Simulation summary

amorphous GaZnO_x (Ga/Zn = 5/1), O atom (neighbours Ga at 1.82 Å (which has 4 O), Ga at 1.83 Å (4 O), Zn at 2.11 Å (5 O); 2.65 Å from the defect) at an O vacancy (charge +2; the missing O was bonded to 3 Ga; nearest metals Ga at 2.3 Å, Ga at 2.3 Å, Ga at 2.6 Å, Ga at 2.8 Å and Ga at 3.5 Å) by HSE06 on r2SCAN geometries (remark: such values missed their lab check; a learned potential made the glass) => ¹⁷O QCC (C_Q) 5.53 MHz, asymmetry parameter η of the electric field gradient tensor 0.64
thermal ALD cycle Nb(CH3)3Cl2 → purge → SiH3Cl → purge for NbSi2 on the Si-terminated (10-12) surface of NbSi2, doses: 10 Pa for 2 s then 100 Pa for 10 s, with 5 s purges by a mean-field microkinetic model on rev-vdW-DF2 (worse than guessing on published processes) (remark: this model missed its lab check; the model has no sink for the precursor's carbon, so any that stays limits growth; some by-products' volatility is assumed; whether it grows is reversed if a metal atom can join or leave the film with one halogen; saturation is unsure, as dense layers rebuild the surface; no growth of NbSi2, with solid SiC favoured; that may be false, as this functional puts deposition too far uphill; not yet steady) => net growth per cycle (GPC) of Nb at 100 °C 0.00 atoms/nm², net growth per cycle (GPC) of Si at 100 °C 0.00 atoms/nm², net growth per cycle (GPC) of Nb at 300 °C 0.00 atoms/nm², net growth per cycle (GPC) of Si at 300 °C 0.00 atoms/nm², net growth per cycle (GPC) of Nb at 400 °C 0.00 atoms/nm², net growth per cycle (GPC) of Si at 400 °C 0.00 atoms/nm²
α-cristobalite SiO2(101) with a single-silanol density of 4.9 × 10^14 cm⁻², etch step (*NH)(*O)2SiF + HF(g) + H2O(g) → (*O)2SiF2···*NH2 + H2O(g) (HF adding across the Si-N back bond, with H2O as the proton's relay; NH in place of one of the site's O neighbours), simulation cell with a 1.63 nm² cross-section parallel to the surface by r2SCAN+rVV10 => length of the newly formed Si-F bond in the product 1.62 Å, length of the newly formed N-H bond in the product 1.02 Å
low-density amorphous InGaZnO4 (mass density 5.24 g/cm³) containing an H_i defect, N = 168 atoms, sample 6 by HISS + transition-state theory with r2SCAN prefactors (remark: a learned potential made the glass; the activation energy is too high, to judge by measurements) => Arrhenius activation energy of the defect diffusivity (q = +1, 100–400 °C) 1.48 eV, log D0 (base 10, D0 in cm²/s) from the Arrhenius relation D = D0 exp(-Ea/kT), q = +1, 100 to 400 °C -1.7
gaseous AlH2(CF3) by PBE0-D3(BJ) => dipole moment of the molecule, μ 2.35 D, highest occupied molecular orbital eigenvalue, ε_HOMO -8.79 eV, calculated E_gap (HOMO-LUMO) 6.57 eV, vibrational zero-point energy 69.1 kJ/mol, standard molar entropy S°_m(298 K) 336 J/(mol K), harmonic wavenumber of the strongest infrared band 756 1/cm
the gas-phase ion-pair formation e⁻ + CH3CHF2 → CH3CF2⁺ + H⁻ + e⁻, parent molecule: 1,1-difluoroethane by CCSD(T)//ωB97X-D3(BJ) (remark: not checked against measurements) => thermochemical threshold at 0 K 11.33 eV
H-covered Al0.25Ga0.75N(0001), reaction Mg(C5H5)2(g) + H* → MgC5H5* + C5H6(g) (exchange with a surface group; the molecule's C atom bonds to the surface group's H atom, and the rest of the molecule stays on the surface) at a surface Ga atom, H on three top atoms in four, 1.04 nm² cell by HSE06-D3(BJ)//r2SCAN+rVV10 (remark: not checked against measurements; one random arrangement of the alloy; other bonds change too) => overall reaction energy, from separated reactants to separated products 0.28 eV, E(adsorbed products) − E(separated reactants), before desorption -0.57 eV, energy required to desorb the gaseous product 0.85 eV
gas-phase ion-pair formation e⁻ + BH2(vinyl) → BH2⁺ + C2H3⁻ + e⁻ by PBE0-D3(BJ)//ωB97X-D3(BJ) (remark: not checked against measurements) => thermochemical threshold at 0 K 12.81 eV
rutile cell of 8 TiO2 formula units with 1 Ti replaced with Mg and 2 H inserted interstitially, stress-free Cm structure, most stable atomic arrangement found, ideal rutile cell setting (a ≤ b) by LDA (remark: the same calculation in r2SCAN+rVV10 missed its lab check; undoped rutile TiO2 comes out much too soft) => ω_soft (E ∥ a) 138 1/cm, soft-mode wavenumber along b 185 1/cm, soft-mode frequency along the c axis 117 1/cm, fractional soft-mode contribution to ε_ion along a 0.11, fraction of the b-axis ionic permittivity due to the soft mode 0.11, ratio of the soft-mode dielectric strength to the ionic permittivity along c 0.20
amorphous InGaO_x (In/Ga = 1/1), In atom (bonded to 5 O; 3.15 Å from the defect) at an O vacancy holding two H (charge 0; as two H on metals; the missing O was bonded to 2 In and 1 Ga; nearest metals Ga at 1.9 Å, In at 2.1 Å, In at 2.2 Å, Ga at 3.6 Å and In at 3.7 Å) by HSE06 on r2SCAN geometries (remark: such values missed their lab check, which had only other elements; a learned potential made the glass) => QCC C_Q for In-115 -245 MHz
clean Si(001)-2×1, with one C atom in the nearest like top site that isn't bonded to the site, reaction Si2H6(g) → Si2H5* + H* (dissociative adsorption) at the two atoms of one dimer (bare Si and bare Si), 2.36 nm² cell by transition-state theory on rev-vdW-DF2//r2SCAN+rVV10 (remark: r2SCAN+rVV10 missed its lab check on barriers) => log10 of the rate coefficient in s⁻¹ for crossing the barrier out of the adsorbed state at 800 °C 11.1, log10 of the rate coefficient in s⁻¹ for crossing the barrier out of the adsorbed state at 1000 °C 11.3
the reaction SiCl3I* → SiCl3* + I* on tetragonal WSi2(112) by non-spin-polarized r2SCAN+rVV10//rev-vdW-DF2 in VASP (remark: the same calculation in rev-vdW-DF2 missed its lab check; these minima needn't be the lowest) => forward barrier height from the neighbouring reactant-side minimum to the transition state 0.416 eV, reverse barrier from the local minimum just after the transition state 2.151 eV
Cl-terminated m-HfO2(-111) (9.2 Cl nm⁻²), top Hf atom (originally bonded to 4 O and 3 Cl) carrying 1 Me2amd (the surface has 1 Cl fewer; Me2amd = N,N'-dimethylacetamidinate), simulation cell with a 1.31 nm² cross-section parallel to the surface by r2SCAN+rVV10 (remark: includes the strain of a crowded layer) => Bader partial charge on the hafnium atom 2.54 e, total Bader charge of the ligands -0.46 e, outward displacement of the Hf atom 2.75 Å, d_min(Hf–surface) 2.06 Å, number of bonds still linking the Hf atom to the surface 3
the aqueous cleavage of the Si-N bond of Si(OH)3-NHSi(OH)3 (a cluster model of silicon nitride) by water, 3 further explicit waters, in pure water, associative path by ωB97M-V/SMD//B3LYP-D4 (remark: this method missed its lab check; ωB97M-V's Si-N barriers are far below those from measured etch rates) => ΔG‡(25 °C, largest rise from reactants or any earlier minimum) 74.2 kJ/mol, log10(k_Eyring/s⁻¹) per bond at 25 °C in pure water -0.2
Si, Au(Si)-B(Si) complex, charge +1, C3v symmetry, local vibrational mode: the only one, 2-fold degenerate by PBEsol at r2SCAN's lattice => harmonic vibrational frequency (64-site supercell, single k-point) 626 1/cm
transition state of the gas-phase oxidative addition CoCp(CO) + CH3CH2I → Co(C2H5)CpI(CO), on the singlet potential energy surface by ωB97X-D3(BJ) (remark: spin-contaminated) => r_C–I (breaking bond) 2.41 Å, Mayer bond index of the breaking C···I bond 0.63, length of the forming Co–C bond 2.40 Å, Mayer bond order of the developing cobalt–carbon bond 0.35, length of the forming Co–I bond 2.52 Å, Mayer bond order of the developing cobalt–iodine bond 0.66
Ni2Si(110) [Pnma], outer planes as cut: Si/Si/Ni/Ni at depths of 0.0/0.2/0.4/0.7 Å, axes: 5.0 × 3.7 × 7.0 Å by r2SCAN+rVV10//rev-vdW-DF2 (remark: not checked against measurements) => specific surface energy (at mid-range chemical potentials) 2.50 J/m²
B20 CoSi(001)/Cl/B20 CoSi(001) junction with 7.8 Cl atoms/nm², stacking from bottom to top, close-packed rows parallel by r2SCAN + Landauer transport (remark: this method missed its lab check on sharp joins of pure metals; an idealized interface; sensitive to the cell, as the crystal has few channels) => resistance-area product 333 fΩ m², mean electron reflectance 95.6 %, conductance per area from the Landauer formula 0.002872 ×10¹⁵ S/m²
reaction C2F5Cl(g) + e⁻ → CF2ClCF2⁻(g, weakly bound fragment complex) + F(g), parent molecule: chloropentafluoroethane by CCSD(T)//ωB97X-D3(BJ) (remark: not checked against measurements) => thermochemical threshold at 0 K 2.85 eV
a-In–Ga–Zn–O with cation ratio In:Ga:Zn = 1:1:4, Zn atom (bonded to 4 O; 3.42 Å from the defect) at an O vacancy holding one H (charge +1; as H on metal; the missing O was bonded to 1 Ga and 2 Zn; nearest metals Ga at 1.7 Å, Zn at 1.9 Å, Zn at 2.9 Å, Ga at 3.4 Å and Zn at 3.4 Å) by r²SCAN (remark: such values missed their lab check; a learned potential made the glass) => C_Q(⁶⁷Zn) -18.1 MHz, asymmetry parameter η of the electric field gradient tensor 0.68
C(0001) (graphite), one impact of a neutral 36 eV Ar atom, incident along the normal, on a line that passes 0.70 Å from C at the top and 0.72 Å from C at the top, slab at 0 K, at the moment of the greatest force on the projectile by RPBE on r2SCAN geometries (remark: not checked against measurements; one trajectory, not a mean) => potential energy change ΔE_pot from the resting slab and far-off projectile 17.05 eV
NaCl-type YSe, relaxed using the r2SCAN functional by r2SCAN+SOC + Boltzmann transport with a constant mean free path (remark: the same calculation in r2SCAN missed its lab check; the lattice has imaginary phonons at 295 K in one or more functionals) => low-field ordinary Hall constant at 295 K (positive if hole-like) -2.34 ×10⁻¹⁰ m³/C
dissociation of LaH2(OH) into LaH(OH) and H in the gas phase by ωB97M-V//ωB97X-D3(BJ) (remark: not checked against measurements) => ΔE_diss(0 K) 2.96 eV
amorphous GaZnO_x (Ga/Zn = 1/2), Ga atom (neighbours O at 1.84, 1.87 and 1.93 Å; H at 1.55 Å; nearest metal Zn at 3.15 Å; 1.55 Å from the defect) at an O vacancy holding one H (charge -1; as H on metal; the missing O was bonded to 2 Ga and 2 Zn; nearest metals Ga at 1.8 Å, Zn at 2.6 Å, Zn at 2.8 Å, Zn at 3.3 Å and Zn at 3.4 Å) by HSE06 on r2SCAN geometries (remark: such values missed their lab check; a learned potential made the glass; metals trap two of the electrons, and in HSE06 such forms are almost never as stable as charge +1; includes a lasting rearrangement of the glass) => ⁷¹Ga quadrupole coupling constant (C_Q) -28.8 MHz, asymmetry parameter η of the electric field gradient tensor 0.43
the reaction Mo(NH)F2* → Mo(HF)NF* on Mo/N-terminated β-Mo2N(001) by rev-vdW-DF2 (remark: this method puts whole depositions too far uphill) => reaction energy with each species adsorbed separately 1.79 eV
reaction Mo(C6H6)2* → Mo(cyclo[CCHCHCHCHCH])(C6H6)* + H* on Mo(110) precovered with 4.6 O per nm², 1.75 nm² of surface per periodic cell by rev-vdW-DF2 (remark: this method missed its lab check on clean surfaces' barriers; any barrier to entering the layer is left out) => ETS − E(gas-phase reactant) -1.15 eV
N(CH3)2* dissociation to CH3NCH2* + H* at the (110) surface of tungsten by optB88-vdW//rev-vdW-DF2 (remark: not checked against measurements) => reaction energy with each species adsorbed separately -0.80 eV
180-degree domain wall lying in the (110) plane of tetragonal BaTiO3, -1% in-plane biaxial strain, polar axis out of plane by r²SCAN (remark: not checked against measurements) => domain-wall energy 22.2 mJ/m², areal energy barrier for rigid domain-wall motion by one step 68.5 mJ/m², polarization change across the domain wall 91.2 μC/cm2
gaseous Si(SH)2, name: bis(sulfanyl)silicon by ωB97M-V//ωB97X-D3(BJ) (remark: not checked against measurements) => vertical ionisation energy (VIE) 9.08 eV, IP_ad 8.72 eV, vertical first electron affinity 0.28 eV, adiabatic electron affinity Eea 0.62 eV, anion vertical electron detachment energy (VEDE) 1.20 eV
Ni(CO)4 on Al/Ni-terminated NiAl(110) with 2.1 preadsorbed C2H5 per nm², 0.94 nm² of surface per periodic cell by optB88-vdW//rev-vdW-DF2 (remark: the same calculation in rev-vdW-DF2 missed its lab check on clean surfaces; an adsorbed state may be short-lived) => adsorption energy, with more negative values meaning stronger binding -1.55 eV
gaseous SiPh(OMe)3, name: trimethoxy(phenyl)silane by binary-encounter-Bethe (BEB) theory on Hartree-Fock orbitals with an ωB97M-V threshold (remark: not checked against measurements) => 70 eV total electron ionisation (EI) cross-section 26.8 Å², 100 eV total electron ionisation (EI) cross-section 26.6 Å², 200 eV total electron ionisation (EI) cross-section 21.6 Å², 500 eV total electron ionisation (EI) cross-section 12.9 Å², 1000 eV total electron ionisation (EI) cross-section 7.89 Å²
a-Si3N4 with 4.3 NH2/nm² and 4.3 NH/nm², reaction Hf(NEtMe)4 → HfC12H32N4* (in which the surface's N-Si bond parts; Hf(NEtMe)4 = tetrakis(ethylmethylamido)hafnium), in-plane cell area 2.33 nm², pressure of the gas 10 Pa by transition-state theory on optB88-vdW//r2SCAN+rVV10 (remark: r2SCAN+rVV10 missed its lab check on sticking probabilities; its edge-sharing tetrahedra may be unusually reactive; one patch of a glass that a learned potential made; other bonds change too; the slab has a lower form; with estimated vibrations) => common logarithm of the forward reaction rate coefficient (per second, from the adsorbed state) at 250 °C -0.6